ωB97X-D3(BJ) gives the transition state of the gas-phase oxidative addition Ir(hfac)(CO)2 + SiH2Cl2 → IrH(SiHCl2)(hfac)(CO)2 (singlet path; hfac: hexafluoroacetylacetonate) a magnitude of the imaginary frequency of 132 cm-1 and a total Hirshfeld charge on the first reactant's atoms of 0.06 e.
ωB97X-D3(BJ) predicts that the transition state for conversion of Pt(OH)F₅ and H₂O into Pt(OH)₂F₄ and HF by homogeneous vapor-phase protonolysis (2-step triplet route, step 1) has a magnitude of the imaginary frequency of 86 cm-1, a total Hirshfeld charge on the first reactant's atoms of -0.19 e and a net spin population on the first reactant's atoms of 1.00.
B3LYP-D4/C-PCM predicts that TS2 (Hf–O bond cleavage, HfO₂ model cluster Hf(OH)₃-OHf(OH)₃, aqueous F⁻ etchant) (3 further explicit waters, etchant at 1 mol/L, a path on which the metal first binds the new group; at this point: Hf-O breaks) has a magnitude of the imaginary frequency of 73 cm-1.
ωB97X-D3(BJ) predicts that the activated complex through which In(C₂H₅)₂F and Zn(C₂H₅)₂ exchange ligands in the gas phase to form In(C₂H₅)₃ and Zn(C₂H₅)F (singlet PES) has a magnitude of the imaginary frequency of 36 cm-1 and a total Hirshfeld charge on the first reactant's atoms of -0.17 e.